Simulation summary

1. AgScSe2 in No. 164, carriers: holes: full matrix elements in PBEsol, on HSE06's bands mobility of holes computed using the full matrix elements 130 cm²/Vs